DFT results

* α-cristobalite SiO2(101) with 4.9 single silanols per nm², reaction O-BCl2* + H2O → O-BCl(OH)* + HCl (co-reactant's ligand exchange; following O-H* + BCl3 → O-BCl2* + HCl; the grafted B is bonded to one O of the surface), 1.63 nm² cell: transition-state theory on RPBE//r²SCAN+rVV10 (remark: r2SCAN+rVV10 missed its lab check on barriers) log10 k_ads→TS (k in s⁻¹) at 300 °C 9.3, log10 k_ads→TS (k in s⁻¹) at 400 °C 9.7
* hydroxylated α-Al2O3(1-102), with 4.1 terminal OH and 4.1 bridging OH per nm², reaction O-H* + HfCl4 → O-HfCl3* + HCl (first ligand exchange), 1.22 nm² cell: transition-state theory on r²SCAN+rVV10 (remark: this method missed its lab check on barriers; the products lie above the transition state) log10 k_int (k_int in s⁻¹, from an intermediate) at 100 °C -7.7, log10 k_int (k_int in s⁻¹, from an intermediate) at 200 °C -3.1, log10 k_int (k_int in s⁻¹, from an intermediate) at 300 °C -0.1, log10 k_int (k_int in s⁻¹, from an intermediate) at 400 °C 2.0
* otherwise H-covered Si0.75Ge0.25(001)-2×1, reaction Si2H6(g) → SiH3* + SiH3* (dissociative adsorption) at the two atoms of one dimer (bare Si and bare Si), 2.41 nm² cell: transition-state theory on rev-vdW-DF2//r²SCAN+rVV10 (remark: r2SCAN+rVV10 missed its lab check on barriers; one random arrangement of the alloy) log10 k_ads→TS (k in s⁻¹) at 800 °C 10.4, log10 k_ads→TS (k in s⁻¹) at 1000 °C 10.7
* β-Si3N4(0001) terminated with 6.0 NH2 and 6.0 NH groups per nm², reaction N-InMe2* + NH3 + NH3 → N-InMe(NH2)* + CH4 + NH3 (co-reactant's ligand exchange; following N-H* + InMe3 → N-InMe2* + CH4; the grafted In is bonded to one N and two NH2 of the surface), 1.50 nm² cell: transition-state theory on rev-vdW-DF2//r²SCAN+rVV10 (remark: r2SCAN+rVV10 missed its lab check on barriers) log10 k_ads→TS (k in s⁻¹) at 100 °C -3.2, log10 k_ads→TS (k in s⁻¹) at 200 °C 0.2, log10 k_ads→TS (k in s⁻¹) at 300 °C 2.5, log10 k_ads→TS (k in s⁻¹) at 400 °C 4.1
* otherwise H-covered (0001) surface of 4H-SiC, reaction PH2* → PH* + H* (decomposition of an adsorbed fragment; the group's H moves to a surface Si atom that is two bonds from its site) at two neighbouring top atoms (Si-PH2 and bare Si), 0.98 nm² cell: transition-state theory on r²SCAN+rVV10 (remark: this method missed its lab check on barriers) log k (base 10, s⁻¹), 1100 °C 11.6, log k (base 10, s⁻¹), 1350 °C 11.8, log k (base 10, s⁻¹), 1600 °C 11.9
* otherwise bare GaAs(110), reaction CH3* + H* → CH4(g) (recombinative desorption) at two top atoms that surface each other across a trough (Ga-CH3 and As-H), 1.35 nm² cell: transition-state theory on r²SCAN+rVV10 (remark: this method missed its lab check on barriers) log k (base 10, s⁻¹), 400 °C 4.5, log k (base 10, s⁻¹), 550 °C 6.0, log k (base 10, s⁻¹), 700 °C 7.0
* hydroxylated rutile SnO2(110) with 4.7 terminal OH and 4.7 bridging OH per nm², reaction O-GaMe2* + H2O → O-GaMe(OH)* + CH4 (co-reactant's ligand exchange; following O-H* + GaMe3 → O-GaMe2* + CH4; the grafted Ga is bonded to one O and one OH of the surface), 1.29 nm² cell: transition-state theory on rev-vdW-DF2//r²SCAN+rVV10 (remark: r2SCAN+rVV10 missed its lab check on barriers; sensitive to the slab's thickness) log10 k_ads→TS (k in s⁻¹) at 300 °C 3.4, log10 k_ads→TS (k in s⁻¹) at 400 °C 4.9
* hydroxylated monoclinic HfO2(-111) with 2.3 terminal and 2.3 bridging OH/nm², reaction O-Hf(NEtMe)3* → O-Hf(NEtMe)(NMeCHMe)* + HNEtMe (hydrogen transfer between ligands; following O-H* + Hf(NEtMe)4 → O-Hf(NEtMe)3* + HNEtMe; the grafted Hf is bonded to two O of the surface), 1.31 nm² cell: transition-state theory on rev-vdW-DF2//r²SCAN+rVV10 (remark: not checked against measurements; the products lie above the transition state) log10(k/s⁻¹) from the start of the reaction path at 100 °C -5.5, log10(k/s⁻¹) from the start of the reaction path at 200 °C -1.6, log10(k/s⁻¹) from the start of the reaction path at 300 °C 1.0, log10(k/s⁻¹) from the start of the reaction path at 400 °C 2.8
* adsorbate-free Si0.5Ge0.5(001)-(2×1), reaction SiH3CH3(g) → SiH2CH3* + H* (dissociative adsorption) at the two atoms of one dimer (bare Si and bare Si), 2.46 nm² cell: transition-state theory on HSE06-D3(BJ)//r²SCAN+rVV10 (remark: r2SCAN+rVV10 missed its lab check on barriers; one random arrangement of the alloy) log10 k_ads→TS (k in s⁻¹) at 800 °C 11.0, log10 k_ads→TS (k in s⁻¹) at 1000 °C 11.2
* Re(0001) + 3.8 F nm⁻² (terrace), etch step *ReF2 + *F → ReF3(g) (the Re is an adatom, and takes F from the terrace), 1.05 nm² cell: transition-state theory on r²SCAN+rVV10 (remark: not checked against measurements; the products lie above the transition state) base-10 logarithm of the rate constant over the barrier, in s⁻¹, at 25 °C 0.9, base-10 logarithm of the rate constant over the barrier, in s⁻¹, at 250 °C 6.0, base-10 logarithm of the rate constant over the barrier, in s⁻¹, at 600 °C 8.8
* clean, stepped (001) surface of silicon (2×1, SB steps, rebonded edge), reaction SiH3CH3(g) → SiH2CH3* + H* (dissociative adsorption) at two neighbouring rebonded atoms at a step's foot (bare Si and bare Si), 4.73 nm² cell: transition-state theory on r²SCAN+rVV10 (remark: this method missed its lab check on barriers; other bonds change too; the steps were kept buckled, though a level form with spins is lower in some methods) log10 k_ads→TS (k in s⁻¹) at 400 °C 10.5, log10 k_ads→TS (k in s⁻¹) at 600 °C 11.0, log10 k_ads→TS (k in s⁻¹) at 800 °C 11.2, log10 k_ads→TS (k in s⁻¹) at 1000 °C 11.4
* clean InN(0001)-2×2 with In adatoms, reaction H2O(g) → OH* + H* (dissociative adsorption; OH goes to the In rest atom and H to the In adatom) at an adatom and the nearest rest atom (bare In and bare In), 1.30 nm² cell: transition-state theory on rev-vdW-DF2//r²SCAN+rVV10 (remark: r2SCAN+rVV10 missed its lab check on barriers) log10 k_ads→TS (k in s⁻¹) at 400 °C 7.3, log10 k_ads→TS (k in s⁻¹) at 550 °C 8.3, log10 k_ads→TS (k in s⁻¹) at 700 °C 9.0
* amorphous InGaZnO4 with 6.9 OH per nm², reaction O-H* + Si(OEt)4 → O-Si(OEt)3* + EtOH (first ligand exchange), 1.16 nm² cell: transition-state theory on rev-vdW-DF2//r²SCAN+rVV10 (remark: r2SCAN+rVV10 missed its lab check on barriers; a more strongly bound state lies off this path; one patch of a glass that a learned potential made) log10 k_ads→TS (k in s⁻¹) at 100 °C 3.8, log10 k_ads→TS (k in s⁻¹) at 200 °C 5.5, log10 k_ads→TS (k in s⁻¹) at 300 °C 6.6, log10 k_ads→TS (k in s⁻¹) at 400 °C 7.4
* clean Si(001)-2x1, one Sn in the nearest non-bonded like site of the top layer, reaction SiH3CH3(g) → SiH2CH3* + H* (dissociative adsorption) at the two atoms of one dimer (bare Si and bare Si), 2.36 nm² cell: transition-state theory on r²SCAN+rVV10 (remark: this method missed its lab check on barriers) log10 k_ads→TS (k in s⁻¹) at 800 °C 10.4, log10 k_ads→TS (k in s⁻¹) at 1000 °C 10.7
* AlN(10-10), outermost Al atoms each bonded to one NH2, outermost N atoms each bonded to one H, reaction N-H* + SiMe3(NMe2) → N-SiMe3* + HNMe2 (first ligand exchange), 0.93 nm² cell: transition-state theory on ωB97M-V//r²SCAN+rVV10 (remark: r2SCAN+rVV10 missed its lab check on barriers) log10 k_ads→TS (k in s⁻¹) at 100 °C -12.7, log10 k_ads→TS (k in s⁻¹) at 200 °C -7.4, log10 k_ads→TS (k in s⁻¹) at 300 °C -3.9, log10 k_ads→TS (k in s⁻¹) at 400 °C -1.4
* hydroxylated wurtzite ZnO(0001), with 5.6 bridging OH per nm², reaction O-GaMe2* + H2O → O-GaMe(OH)* + CH4 (co-reactant's ligand exchange; following O-H* + GaMe3 → O-GaMe2* + CH4; the grafted Ga is bonded to one O and one OH of the surface), 1.08 nm² cell: transition-state theory on ωB97M-V//r²SCAN+rVV10 (remark: r2SCAN+rVV10 missed its lab check on barriers; the barrier may be largely the molecule's release from another site; the polar slab has an unscreened field) log10 k_ads→TS (k in s⁻¹) at 400 °C 4.3
* clean GaN (10-10) facet, reaction Sc (adatom) + Ga (top layer) → Sc (top layer) + Ga (adatom) (an adatom's exchange into the top layer), 1.32 nm² cell: transition-state theory on HSE06-D3(BJ)//r²SCAN+rVV10 (remark: not checked against measurements) log k (base 10, s⁻¹), 700 °C 10.7, log k (base 10, s⁻¹), 900 °C 11.1, log k (base 10, s⁻¹), 1100 °C 11.3
* clean (111) surface of silver, etch step HBr(g) → Br (on 3 Ag) + H (on 3 Ag) (HBr breaking its H-Br bond), 1.15 nm² cell: transition-state theory on r²SCAN+rVV10 (remark: not checked against measurements) log10 k_ads→TS (s⁻¹) at 25 °C, adsorbed state as reactant 10.7, log10 k_ads→TS (s⁻¹) at 250 °C, adsorbed state as reactant 11.3, log10 k_ads→TS (s⁻¹) at 600 °C, adsorbed state as reactant 11.7
* hydroxylated bixbyite In2O3(111), with 3.4 bridging OH per nm², reaction O-H* + InCp → O-In* + CpH (first ligand exchange), 1.78 nm² cell: transition-state theory on HSE06-D3(BJ)//r²SCAN+rVV10 (remark: r2SCAN+rVV10 missed its lab check on barriers; a higher saddle may lie on the way; a lower path may exist; its electronic state is in doubt) log10 k_ads→TS (k in s⁻¹) at 100 °C -1.6, log10 k_ads→TS (k in s⁻¹) at 200 °C 1.5, log10 k_ads→TS (k in s⁻¹) at 300 °C 3.6, log10 k_ads→TS (k in s⁻¹) at 400 °C 5.0
* H-terminated Ge(001)-(2×1) under −3.0% biaxial strain, reaction H* + H* → H2(g) (recombinative desorption) at the two atoms of one dimer (Ge-H and Ge-H), 2.41 nm² cell: transition-state theory on r²SCAN+rVV10 (remark: this method missed its lab check on barriers) log k (base 10, s⁻¹), 300 °C -5.0, log k (base 10, s⁻¹), 400 °C -2.2, log k (base 10, s⁻¹), 500 °C -0.1
* otherwise clean Ge(001)-(2×1) with the first atom dimerised to one C atom, reaction H* + H* → H2(g) (recombinative desorption) at neighbouring atoms of two dimers in one row (Ge-H and Ge-H), 2.56 nm² cell: transition-state theory on rev-vdW-DF2//r²SCAN+rVV10 (remark: r2SCAN+rVV10 missed its lab check on barriers; a spin crossing wasn't calculated; its electronic state is in doubt) log k (base 10, s⁻¹), 300 °C 2.1, log k (base 10, s⁻¹), 400 °C 3.8, log k (base 10, s⁻¹), 500 °C 5.0
* otherwise bare GaN(10-10), reaction CH3* + H* → CH4(g) (recombinative desorption) at two bonded surface atoms (Ga-CH3 and N-H), 1.32 nm² cell: transition-state theory on RPBE//r²SCAN+rVV10 (remark: r2SCAN+rVV10 missed its lab check on barriers) log k (base 10, s⁻¹), 700 °C 1.2, log k (base 10, s⁻¹), 900 °C 3.2, log k (base 10, s⁻¹), 1100 °C 4.6
* RuAl(110) with 1.0 Br per nm² on its terrace, etch step *AlBr + *Br → AlBr2(g) (the Al is an adatom, and takes Br from the terrace), 1.00 nm² cell: transition-state theory on rev-vdW-DF2//r²SCAN+rVV10 (remark: not checked against measurements; a higher saddle may lie on the way; its electronic state is in doubt; r2SCAN+rVV10's magnetism here may be an artefact; the products lie above the transition state) base-10 logarithm of the rate constant over the barrier, in s⁻¹, at 25 °C 4.1, base-10 logarithm of the rate constant over the barrier, in s⁻¹, at 250 °C 7.6, base-10 logarithm of the rate constant over the barrier, in s⁻¹, at 600 °C 9.4
* Nb(110) + 0.8 F nm⁻² (terrace), etch step *NbF2 + *F → NbF3(g) (the Nb is an adatom, and takes F from the terrace), 1.23 nm² cell: transition-state theory on RPBE//r²SCAN+rVV10 (remark: not checked against measurements; the products lie above the transition state) base-10 logarithm of the rate constant over the barrier, in s⁻¹, at 25 °C 3.3, base-10 logarithm of the rate constant over the barrier, in s⁻¹, at 250 °C 7.6, base-10 logarithm of the rate constant over the barrier, in s⁻¹, at 600 °C 9.8